At the r2SCAN ΔSCF on r2SCAN+rVV10 geometries level, a surface W atom (bonded to 2 O and 10 W, and to F of the adsorbate; 1.2 Å below the adsorbate-free surface's top heavy atom) beside reacted MoF6 (split into F5Mo (on O and W) and F (on W)) on W(110) slab with a p(2×1) array of O adatoms in threefold-coordinated hollows (½ monolayer) (coverage 0.88 × 10¹⁴ cm⁻²) (remark: its lab check passed, but had no case like this; other products may be lower) shows a core-level W 4f7/2 binding energy (from the Fermi level, calibrated to one measured line) of 31.83 eV, a core-level W 4f7/2 binding-energy shift (relative to the substrate's own line) of 0.44 eV, an initial-state part of the W 4f7/2 shift (relative to the substrate's own line) of 0.60 eV and a final-state (screening) part of the W 4f7/2 shift (relative to the substrate's own line) of -0.16 eV.